Crystal	Space group	System	Theory	Remark	Result
SiSn	P63/mmc	-	revTPSS	-	density of states within about 0.2 eV of the Fermi level 0.493 states/eV per atom
GeSb2Te4	I-4m2	-	PET-OMAD-S (machine-learned potential)	-	volume 30.6 Å³/atom
GaInSe2	-	two-dimensional crystal, +0.8% uniaxial strain along a shortest lattice vector	PBEsol	doubtful	electron affinity 4.25 eV
ReSeTe	-	two-dimensional crystal	r2SCAN+SOC	doubtful	work function 4.43 eV
Sr3AsBi	Pm-3m	at 4.5 GPa	PBEsol	-	calculated band gap 0.00 eV
Hg2SSe	P-4m2	+0.5% biaxial strain in the (001) plane	MACE-MPA-0 (machine-learned potential)	-	energy relative to the unstrained cell 0.150 meV/atom; mean in-plane stress, positive in tension 0.163 GPa
Al2CuTi	Imm2	-	PBEsol	-	volume 14.6 Å³/atom
Lu2GaAlO6	Cm	-	SevenNet-l3i5 (machine-learned potential)	-	volume 12.0 Å³/atom